Calculated properties

nickel cobalt sulfide (P4₁22)
functional: HSE
calculated E_gap: 0.00 eV
experimental value: NiCo2S4 (spinel, Fd-3m): band gap = 0 eV (metallic, no gap)

Ti3Cu4Ge2 (P-62m)
functional: r²SCAN
calculated E_gap: 0.00 eV